| compound | case | theory | remark | Cl 2p3/2 BE (vs. E_F, one-point calibration to experiment) [eV] |
|---|---|---|---|---|
| bare RuAl (110) substrate | Cl atom (in Cl3Nb; bonded to Nb; Cl-Nb 2.33 Å) of reacted NbCl5 (split into Cl3Nb (on Al and Ru) and 2 × Cl (on Al and Ru)), surface concentration Γ = 1.00 nm⁻² | r²SCAN ΔSCF on r²SCAN+rVV10 geometries | its lab check passed, but had no case like this; other products may be lower | 198.64 |
| bare Cu(111) | Cl atom (bonded to Al, and to Cu of the surface; one of 2 alike) of intact adsorbed AlCl3, coverage 1.14 per nm² | RPBE ΔSCF on r²SCAN+rVV10 geometries | its lab check passed, but had no case like this | 198.57 |